Computed values

* bare C54-TiSi2(001), reaction [C2H5O]* + HfCl4 → Cl* + [C2H5O]HfCl3 at a full inhibitor layer of ethanol (bound by EtOH → C2H5O* + H*; 5.1 per nm²), 1.57 nm² cell, gas at 10 Pa: transition-state theory on optB88-vdW//r²SCAN+rVV10 (remark: not checked against measurements; the slab has a lower form; with estimated vibrations) Arrhenius activation energy of the reaction from the adsorbed state (250 °C) 0.82 eV, log10 of the rate constant of the reaction from the adsorbed state in s⁻¹ (250 °C) 4.0, log10 of the reverse rate constant in s⁻¹ (250 °C) 12.5, log10 of the reaction probability per collision (250 °C) -9.1
* elementary step CH3NH2* + * → CH3NH* + H* on Rh(111): rev-vdW-DF2 (remark: not checked against measurements) reaction energy (each species adsorbed separately) 0.11 eV
* elementary step H2* + I* → HI* + H* on Mo3Si(110) with Si termination: optB88-vdW//rev-vdW-DF2 (remark: the same calculation in rev-vdW-DF2 missed its lab check; the top lies below the separated reactants or products) activation barrier from the separately adsorbed reactants 1.09 eV
* amorphous SiO2 with 4.1 OH/nm², reaction O-H* + AlMe2(OiPr) → O-AlMe(OiPr)* + CH4 (AlMe2(OiPr) = isopropoxodimethylaluminium) at a full inhibitor layer of acetic acid (bound by AcOH + OH* → C2H3O2* + H2O; 3.4 per nm²), 1.45 nm² slab cell, gas phase at 10 Pa: transition-state theory on HSE06-D3(BJ)//r²SCAN+rVV10 (remark: not checked against measurements; an unconfirmed saddle; one patch of a glass that a learned potential made; the separated products may be too high; the slab has a lower form; with estimated vibrations) log10 of the net rate per site in s⁻¹, ignoring competing reactions (150 °C) -0.8, log10 of the net rate per site in s⁻¹, ignoring competing reactions (250 °C) -1.0, log10 of the net rate per site in s⁻¹, ignoring competing reactions (350 °C) -1.2